Calculated properties

A sheet of AuCuO4Br2 was studied in r2SCAN, where its EA equals 5.98 eV. A nanosheet of B2PN (+0.8% uniaxial strain along a shortest lattice vector) was studied in PBEsol, where its EA equals 3.26 eV. A nanosheet of HfO2 (hafnium oxide) was studied in PBE, where its EA equals 2.98 eV. A sheet of MoSSe was studied in PBEsol (remark: doubtful), where its EA equals 4.37 eV. Within LDA, a nanosheet of Sn4Te3Se is found to have an EA of 3.84 eV. A sheet of SnGeO4 (-0.8% uniaxial strain along a shortest lattice vector) was studied in HSE06, where its EA equals 5.02 eV. Within r2SCAN, a nanosheet of Al6TeSe3S2 (on the lattice of Ga6TeSe3S2) (remark: doubtful) is found to have an EA of 3.78 eV. Within optB88-vdW, a nanosheet of PbS (lead sulfide) is found to have an EA of 2.83 eV. Within r²SCAN+rVV10, a nanosheet of Sn2Ge2SeTe3 (+0.8% biaxial strain in its plane) (remark: doubtful) is found to have an EA of 3.68 eV. Within r2SCAN, a sheet of PbSiCS (remark: doubtful) is found to have an EA of 3.68 eV. A nanosheet of Sb2SeTe2 (+1% uniaxial strain along a shortest lattice vector) was studied in LDA (remark: doubtful), where its EA equals 4.82 eV. Within PBE+D3, a nanosheet of GaS (gallium(II) sulfide) is found to have an EA of 3.51 eV. Within PBE, a nanosheet of Hf2PtS5Se (+1% uniaxial strain in its plane, at right angles to a shortest lattice vector) (remark: doubtful) is found to have an EA of 4.84 eV. A nanosheet of WMoS3Se was studied in r2SCAN (remark: doubtful), where its EA equals 4.29 eV. A nanosheet of CaH4HgO4 was studied in rVV10, where its EA equals 2.80 eV. A nanosheet of ZrPtSe3Te (+2% biaxial strain in its plane) was studied in PBE (remark: doubtful), where its EA equals 4.49 eV. Within revPBE, a nanosheet of GeS (germanium monosulfide) (+2.4% biaxial strain in its plane) is found to have an EA of 3.06 eV.